Simulation summary

We ran r²SCAN on the W5Ta (110) surface (C2/m) (12.0 Å thick film) and found that its work function is 4.1 eV. We ran r²SCAN on the TaTi2Ge6 (001) surface (C222) (13.5 Å thick film) and found that its work function is 4.2 eV. When a slab cut parallel to the (10-10) plane of AlPd6La2 (film thickness ~10 Å, plane indexed on the ordered lattice, Ce replacing the outermost La atoms) is calculated with GGA-PBEsol, the work function is 3.6 eV. When the NiCoTa (100) surface (I4mm) (4.7 Å thick film) is calculated with r²SCAN, the work function is 4.2 eV. When the NiNbGe (100) surface (Pnma) (12.5 Å thick film) is calculated with HSE06, the work function is 4.8 eV. We ran r²SCAN on the Sn12CuAu6 (11-20) surface (R-3) (12.1 Å thick film) and found that its work function is 4.2 eV. We ran r²SCAN on the RhSrAs (001) surface (P213) (6.5 Å thick film) and found that its work function is 3.3 eV. When the In2ZnPdPt2Hf3 (010) surface (Amm2) (6.4 Å thick film) is calculated with HSE06, the work function is 4.3 eV. When the (11-20) surface of Ag3Al (P-6m2) (5.8 Å film) is calculated with r²SCAN, the work function is 4.1 eV. We ran HSE06 on the Nb3Ti7 (010) surface (C2/m) (9.2 Å thick film) and found that its work function is 4.6 eV. We ran r²SCAN on the Al2AgAu2La (11-20) surface (P-3m1) (11.0 Å thick film) and found that its work function is 4.0 eV. We ran AM05 on the VTiO4 (001) surface (C2/m) (6.2 Å thick film) and found that its work function is 5.1 eV. When the InTi (001) surface (Pmma) (10.2 Å thick film) is calculated with r2SCAN+SOC, the work function is 4.8 eV. When the D03 Fe3Ge (110) surface (4.0 Å thick film) is calculated with GGA-PBEsol, the work function is 4.6 eV. When the RhNiF6 (11-20) surface (P312) (9.5 Å thick film) is calculated with GGA-PBEsol, the work function is 7.9 eV. We ran GGA-PBEsol on a slab cut parallel to the (010) plane of Pd4InSb3 (film thickness ~11 Å, plane indexed on the ordered lattice, P replacing the outermost Sb atoms) and found that its work function is 5.0 eV.